α-platinum(IV) iodide / optB88-vdW//rev-vdW-DF2 (remark: not checked against measurements) / harmonic formation enthalpy at 298 K relative to solid Pt and gaseous I2 at 1 bar: -0.488 eV per atom
orthorhombic NbZn$_{16}$ (space group Cmcm, No. 63) / RPBE//rev-vdW-DF2 (remark: not checked against measurements) / formation enthalpy at 298 K including harmonic vibrational contributions: -0.030 eV per atom
WB4 (space group P63/mmc) / r2SCAN+rVV10//rev-vdW-DF2 (remark: not checked against measurements) / formation enthalpy at 298 K including harmonic vibrational contributions: -0.255 eV per atom
orthorhombic Pd$_{5}$Al (space group Pnma, No. 62) / optB88-vdW//rev-vdW-DF2 (remark: counts from a falsely ferromagnetic state of an element) / formation enthalpy at 298 K including harmonic vibrational contributions: -0.461 eV per atom
tetragonal palladium(II) oxide (space group P4$_{2}$/mmc, No. 131) / rev-vdW-DF2 (remark: not checked against measurements; counts from a falsely ferromagnetic state of an element) / harmonic formation enthalpy at 298 K relative to solid Pd and gaseous O$_{2}$ at 1 bar: -0.544 eV per atom
monoclinic Mo$_{8}$O$_{23}$ (space group P2/c, No. 13) / optB88-vdW//rev-vdW-DF2 (remark: not checked against measurements; its phonons are doubtful) / harmonic formation enthalpy at 298 K relative to solid Mo and gaseous O$_{2}$ at 1 bar: -2.144 eV per atom
MnP-type ruthenium monophosphide / r2SCAN+rVV10//rev-vdW-DF2 (remark: not checked against measurements; has imaginary modes) / enthalpy of formation at 298 K from solid Ru and black phosphorus (harmonic approximation): -0.640 eV per atom
hexagonal Ti$_{2}$P (space group P$\bar{6}$2m, No. 189) / rev-vdW-DF2 (remark: not checked against measurements) / enthalpy of formation at 298 K from solid Ti and black phosphorus (harmonic approximation): -1.101 eV per atom
orthorhombic molybdenum(II) bromide (MoBr$_{2}$) (space group Cmce, No. 64) / r2SCAN+rVV10//rev-vdW-DF2 (remark: not checked against measurements) / harmonic formation enthalpy at 298 K relative to solid Mo and gaseous Br$_{2}$ at 1 bar: -0.973 eV per atom
alpha-zinc phosphide (space group P4$_{2}$/nmc, No. 137) / r2SCAN+rVV10//rev-vdW-DF2 (remark: not checked against measurements) / enthalpy of formation at 298 K from solid Zn and black phosphorus (harmonic approximation): -0.260 eV per atom
tetragonal V$_{8}$N (space group P4$_{2}$/mnm, No. 136) / r2SCAN+rVV10//rev-vdW-DF2 (remark: not checked against measurements) / harmonic formation enthalpy at 298 K relative to solid V and gaseous N$_{2}$ at 1 bar: -0.399 eV per atom
eta-Mo$_{4}$O$_{11}$ / optB88-vdW//rev-vdW-DF2 (remark: not checked against measurements; has imaginary modes; its phonons are doubtful) / harmonic formation enthalpy at 298 K relative to solid Mo and gaseous O$_{2}$ at 1 bar: -2.164 eV per atom
Ta3I7 (space group Cmce) / optB88-vdW//rev-vdW-DF2 (remark: not checked against measurements) / harmonic formation enthalpy at 298 K relative to solid Ta and gaseous I2 at 1 bar: -0.783 eV per atom
B20 PdAl / r2SCAN+rVV10//rev-vdW-DF2 (remark: counts from a falsely ferromagnetic state of an element) / formation enthalpy at 298 K including harmonic vibrational contributions: -0.919 eV per atom
rhombohedral scandium monochloride (ScCl) (space group R$\bar{3}$m, No. 166) / r2SCAN+rVV10//rev-vdW-DF2 (remark: not checked against measurements; open d shells are described poorly without a U; counts from a magnetic state of an element, which rev-vdW-DF2 finds nonmagnetic) / harmonic formation enthalpy at 298 K relative to solid Sc and gaseous Cl$_{2}$ at 1 bar: -1.734 eV per atom
CuP2 (space group P21/c) / r2SCAN+rVV10//rev-vdW-DF2 (remark: not checked against measurements) / enthalpy of formation at 298 K from solid Cu and black phosphorus (harmonic approximation): -0.171 eV per atom